Simulation summary

second TS in the aqueous Ge-O bond-breaking reaction between H3PO4 and the Ge(OH)3-OGe(OH)3 cluster model of GeO2, 4 further explicit waters, etchant at 1 mol/L, associative path; at this point: H transfer by ωB97M-V/SMD//B3LYP-D4 => WBI(Ge–O_leaving) 0.42, intrinsic atomic orbital (IAO) charge on the Ge center 1.74 e, leaving O atom charge (IAO) -0.84 e
first intermediate species in the mechanism by which OH⁻ splits the Ge–O linkage of Ge(OH)–OGeOH (a molecular cluster model of GeO) in water, 3 further explicit waters, etchant at 1 mol/L, associative path; at this point: adduct by ωB97M-V/SMD//B3LYP-D4 => WBI(Ge–O_leaving) 0.66, intrinsic atomic orbital (IAO) charge on the Ge center 0.77 e, leaving O atom charge (IAO) -0.90 e
fifth transition state in the aqueous cleavage of the Ge-O bond of GeF3-OSi(OH)3 (a cluster model of a silicate of Ge) by H3PO4, 3 further explicit waters, etchant at 1 mol/L, associative path; at this point: H transfer by ωB97M-V/SMD//B3LYP-D4 => WBI(Ge–O_leaving) 0.42, intrinsic atomic orbital (IAO) charge on the Ge center 1.83 e, leaving O atom charge (IAO) -0.83 e
the third intermediate in the aqueous cleavage of the Ge-O bond of GeF3-OSi(OH)3 (a cluster model of a silicate of Ge) by F⁻, 3 further explicit waters, etchant at 1 mol/L, associative path; at this point: adduct by ωB97M-V/SMD//B3LYP-D4 => WBI(Ge–O_leaving) 0.35, intrinsic atomic orbital (IAO) charge on the Ge center 1.84 e, leaving O atom charge (IAO) -0.84 e
second intermediate in the aqueous cleavage of the Ge-O bond of Ge(OH)3-OSiH3 (a cluster model of SiGe's oxide) by HF, 4 further explicit waters, etchant at 1 mol/L, associative path; at this point: adduct by ωB97M-V/SMD//B3LYP-D4 => WBI(Ge–O_leaving) 0.39, intrinsic atomic orbital (IAO) charge on the Ge center 1.77 e, leaving O atom charge (IAO) -0.85 e, WBI(Ge–F, new bond) 0.52
the first transition state in the aqueous cleavage of the Ge-O bond of Ge(OH)3-OSiH3 (a cluster model of SiGe's oxide) by F⁻, 2 further explicit waters, etchant at 1 mol/L, associative path; at this point: Ge-F forms by ωB97M-V/SMD//B3LYP-D4 => WBI(Ge–O_leaving) 0.68, intrinsic atomic orbital (IAO) charge on the Ge center 1.75 e, leaving O atom charge (IAO) -1.00 e, Ge-F Wiberg bond order (forming bond) 0.14